Compound & System & Theory & Remark & Fermi level above the 4H-SiC VBM at which charge states +1 and 0 have equal formation energy [eV] \\
\hline
near-interface N_C in SiO₂/4H-SiC (polar faces) & interface 1: SiO₂ on Si-face 4H-SiC(0001), depth in SiC: 3.9 Å, nearest neighbors of site: 4 Si & TASK & one site in one model; one charge is only metastable; a charge may be bound only by the small cell; the same calculation in HSE06 missed its lab check & 3.15 \\